We ran rev-vdW-DF2 on an ordered monolayer of the carboxylic acid C19H38O2 (R-COOH → RCOO* + ½ H2, R = octadecyl) on pristine ZrN(100) (molecules packed at 3.82 per nm², 2 to a cell) (remark: this kind of calculation missed its lab check; such tilts were far too large) and found that its avg. tail tilt vs. surface normal is 47 deg.

When an ordered monolayer of the phosphonic acid C6H7O3P (R-PO(OH)2 → RPO3H* + H*, R = phenyl, H* on a surface anion) on pristine (10-10) surface of wurtzite ZnO (molecules packed at 2.39 per nm², 2 to a cell) is calculated with rev-vdW-DF2 (remark: this kind of calculation missed its lab check; such tilts were far too large; protons moved, so the layer isn't quite the equation's product), the avg. tail tilt vs. surface normal is 43.5 deg.